titanium diarsenide (TiAs₂) in Pnnm, No. 58; DFT (r2SCAN); heat of formation -0.69 eV atom⁻¹
K₂AgP in Cmcm, No. 63; DFT (r2SCAN); heat of formation -0.45 eV atom⁻¹
Ca3MgSi2O8 in Pmc21; r2SCAN+U; heat of formation -3.30 eV atom⁻¹; vs observed: Ca3MgSi2O8 (merwinite, P21/c): formation enthalpy -3.379 eV/atom (298 K)
HfSnO₄ in P2/c, No. 13; r2SCAN+U; heat of formation -2.90 eV atom⁻¹
Y2S3 in C2/m; DFT (r2SCAN); heat of formation -2.32 eV atom⁻¹; vs observed: Y2S3 (P21/m): formation enthalpy -1180 kJ/mol (298 K)
Sr₃Au in Cmcm, No. 63; DFT (r2SCAN); heat of formation -0.44 eV atom⁻¹
ZnGaAsS in R3m; DFT (r2SCAN); heat of formation -0.68 eV atom⁻¹
kesterite-type copper magnesium tin selenide; DFT (r2SCAN); heat of formation -0.62 eV atom⁻¹
Li₉BaZn₃ in C2/m, No. 12; DFT (r2SCAN); heat of formation -0.07 eV atom⁻¹
ThSc2Co9 in R-3m; DFT (r2SCAN); heat of formation -0.17 eV atom⁻¹
Cu₄TiSe₄ in P4̄3m, No. 215; DFT (r2SCAN); heat of formation -0.58 eV atom⁻¹
YFe2SiC in Cmcm; DFT (r2SCAN); heat of formation -0.45 eV atom⁻¹
Al2SeO6 in Pnnm; hybrid DFT (HSE06); heat of formation -1.96 eV atom⁻¹
Ca₃CdO₄ in Pmmn, No. 59; r2SCAN+rVV10; heat of formation -2.69 eV atom⁻¹
Zn₅Te₄Se in P3m1, No. 156; DFT (r2SCAN); heat of formation -0.60 eV atom⁻¹
sodium iron double tungstate (NaFeW₂O₈) in P2/c, No. 13; r2SCAN+U; heat of formation -2.15 eV atom⁻¹